Computed values

When the reaction Ru(CO)3(tmm·H)* + H2 → RuH(CO)3* + tmm·H2 on amorphous Ta2O5 with 4.7 OH per nm², carrying the product of O-H* + Ru(tmm)(CO)3 → O-Ru(CO)3(tmm·H)* (1.27 nm² cell, gas at 10 Pa) is calculated with transition-state theory on ωB97M-V//r2SCAN+rVV10 (remark: not checked against measurements; one patch of a glass that a learned potential made; the slab has a lower form; with estimated vibrations), the log10 of the net rate per site in s⁻¹, ignoring competing reactions (150 °C) is -13.2, the log10 of the net rate per site in s⁻¹, ignoring competing reactions (250 °C) is -10.1, the log10 of the net rate per site in s⁻¹, ignoring competing reactions (350 °C) is -8.1 and the log10 of the net rate per site in s⁻¹, ignoring competing reactions (450 °C) is -6.5.
We ran PBE0-D3(BJ)//ωB97X-D3(BJ) on the gas-phase electron-impact dissociative ionization InH3(PH3) + e⁻ → PH3⁺ + InH3 + 2e⁻ (remark: not checked against measurements) and found that its thermochemical threshold energy at 0 K is 10.16 eV.
We ran HSE06 on V_O near the a-SiO2/a-InGaZnO4 interface (5.4 Å from interface 1 in a-InGaZnO4, coordinated by 2 Ga, 1 In and 1 Zn) (remark: one site in one model; shallow levels aren't counted; a lower structure may be missing) and found that its stable charge across the gap of amorphous InGaZnO4 is 2 e.
We ran RPBE//r2SCAN+rVV10 on the etch step (*Si)2(*SiF)SiF + HF(g) → (*Si)2SiF2 + *SiHF (HF breaking the Si-Si dimer bond; doped with P; P in place of a subsurface Si, two bonds from the site) on silicon (100) surface in the 2×1 reconstruction with one fluorine atom at each end of every dimer (1.18 nm² surface cell) (remark: r2SCAN+rVV10 missed its lab check on barriers; a state is metallic, and so sensitive to the k-mesh; for very heavy doping, and the dopant's effect is uncertain by about 0.1 eV) and found that its activation barrier (from the adsorbed state) is 1.49 eV, its transition-state energy (relative to the separated reactants) is 1.48 eV and its reverse barrier is 2.28 eV.
We ran r2SCAN-D4//ωB97X-D3(BJ) on the gas-phase dissociative ionization e⁻ + MoO2Br2 → MoOBr2⁺ + O + 2 e⁻ (remark: not checked against measurements) and found that its thermochemical threshold energy at 0 K is 15.10 eV.
When the reaction CH3CHCH2* → CH3CHCH* + H* on Ru(10-11) is calculated with harmonic transition-state theory on r2SCAN+rVV10//rev-vdW-DF2 (remark: the same calculation in rev-vdW-DF2 missed its lab check on barriers), the log10 of the forward rate constant in s⁻¹ (200 °C) is 10.6, the log10 of the forward rate constant in s⁻¹ (300 °C) is 11.1, the log10 of the forward rate constant in s⁻¹ (400 °C) is 11.4, the log10 of the backward rate constant in s⁻¹ (300 °C, per site at unit coverages) is 6.4 and the log10 of the reaction probability per collision from the gas (300 °C) is 0.0.
When the gas-phase reaction CrO2F2 → CrO2F + F is calculated with a collision-limit estimate on r2SCAN-D4//PBE0-D3(BJ) (remark: not checked against measurements), the log10 of an upper bound on the high-pressure rate constant in s⁻¹ (200 °C) is -32.9, the log10 of an upper bound on the high-pressure rate constant in s⁻¹ (300 °C) is -24.1 and the log10 of an upper bound on the high-pressure rate constant in s⁻¹ (400 °C) is -17.8.
We ran r2SCAN on r2SCAN+rVV10 geometries on an F atom (bonded to Ti of the surface; one of 3 alike) of reacted ClF3 (split into Cl (on Ti) and 3 × F (on Ti)) on bare (100) face of TiN (coverage 0.86 × 10¹⁴ cm⁻²) (remark: other products may be lower) and found that its Bader charge of F (ground state) is -0.65 e, its Bader charge of F (with the core hole, counting its charge) is 0.01 e and its adsorbate's gain of Bader electrons with the core hole (which overstates the charge transfer) is 0.41.
When an O atom (bonded to 4 In at 2.12 to 2.41 Å) in amorphous In-Ga-Zn oxide (In:Ga:Zn = 3:1:1) (defect-free, quenched sample 2) is calculated with HSE06 on r2SCAN geometries (remark: such values missed their lab check; a learned potential made the glass), the quadrupole coupling C_Q of ¹⁷O is 3.43 MHz.
When the gas-phase dissociative electron attachment e⁻ + Nb(NtBu)(NEt2)3 → Nb(NtBu)(NEt2)2⁻ + NEt2 is calculated with B2GP-PLYP-D3(BJ)//ωB97X-D3(BJ) (remark: not checked against measurements), the thermochemical threshold energy at 0 K is 3.35 eV.
When a nickel substitutional on aluminum (NiAl) in wurtzite AlN (charge q = 0, 2S = 3, n_def = 1×10²⁰ cm⁻³) is calculated with r2SCAN + T-matrix and Boltzmann transport (remark: this method missed its lab check; leaves out scattering by the defect's spin or reorientation), the mean phonon-defect scattering rate from the mass change alone (2 THz) is 0.18 ns⁻¹, the mean phonon-defect scattering rate from the mass change alone (3 THz) is 1.1 ns⁻¹, the mean phonon-defect scattering rate from the mass change alone (4 THz) is 4.7 ns⁻¹, the mean phonon-defect scattering rate from the mass change alone (6 THz) is 70 ns⁻¹, the mean phonon-defect scattering rate from the mass change alone (8 THz) is 55 ns⁻¹ and the mean phonon-defect scattering rate from the mass change alone (12 THz) is 44 ns⁻¹.
When the process HF + SiH(GeH3)2(SiH3) → SiHF(GeH3)(SiH3) + GeH4 in the aqueous phase (in pure water, 1 M undissociated molecules, continuum solvation only) is calculated with PBE0-D3(BJ)/SMD//B3LYP-D4 (remark: checked against only a few measurements; the continuum hydrates HF too weakly), the Gibbs energy of reaction at 25 °C is -60.2 kJ/mol.